Calculated properties

Co7Ni2Ir intermetallic (#12)
functional: r²SCAN
EFG asymmetry parameter η at the Ni site: 0.03
zz component of the Ir electric-field-gradient tensor in its principal axis system: -9.23 ×10²¹ V/m²
EFG asymmetry parameter η at the Ir site: 0.41

Ag1 Sb1 Se1 Te1 (#8)
functional: r²SCAN+rVV10
EFG asymmetry parameter η at the Sb site: 0.05

Ba8AgAu2P (barium silver gold phosphide) (#10)
functional: r²SCAN
EFG asymmetry parameter η at the Ag site: 0.25
zz component of the Au electric-field-gradient tensor in its principal axis system: -7.08 ×10²¹ V/m²
EFG asymmetry parameter η at the Au site: 0.80
magnitude of CQ(Au): 93.6 MHz
highest Au NQR frequency: 51.5 MHz

CsLaHgTe3 (cesium lanthanum mercury telluride) (#63)
functional: r²SCAN+rVV10
EFG asymmetry parameter η at the La site: 0.15

ordered Y3Mg0.5Zn0.5 (#139)
functional: r²SCAN
EFG asymmetry parameter η at the Mg site: 0.00

MgPdAuGa intermetallic (#47)
functional: r²SCAN
EFG asymmetry parameter η at the Pd site: 0.07

Ni5Pt6Sb (nickel platinum antimonide) (#71)
functional: r²SCAN
EFG asymmetry parameter η at the Sb site: 0.07

Ge1 I8 Mg3 (#166)
functional: r²SCAN+rVV10
EFG asymmetry parameter η at the Mg site: 0.54
EFG asymmetry parameter η at the Ge site: 0.00

La2MgN (R3m)
functional: r²SCAN+rVV10
EFG asymmetry parameter η at the Mg site: 0.00
EFG asymmetry parameter η at the N site: 0.00

TaRh2Pt6 intermetallic (#136)
functional: r²SCAN
EFG asymmetry parameter η at the Ta site: 0.51
zz component of the Rh electric-field-gradient tensor in its principal axis system: -0.40 ×10²¹ V/m²
EFG asymmetry parameter η at the Rh site: 0.10

CeSb (cerium antimonide) (#123), Sb-121 Mossbauer data
functional: r²SCAN+rVV10
EFG asymmetry parameter η at the Sb site: 0.02

Ba4Zn2Al3 intermetallic (#12)
functional: r²SCAN
EFG asymmetry parameter η at the Zn site: 0.32

YPtCuGe2 (yttrium platinum copper germanide) (#119)
functional: r²SCAN
EFG asymmetry parameter η at the Ge site: 0.30

Au1 Ba1 Ge2 Si1 Sr1 (#69)
functional: r²SCAN
EFG asymmetry parameter η at the Si site: 0.10

Np1 O1 S1 (#129)
functional: r²SCAN
EFG asymmetry parameter η at the O site: 0.07

Ir2 La1 Pt1 Y2 Zn3 (#38)
functional: r²SCAN
EFG asymmetry parameter η at the La site: 0.41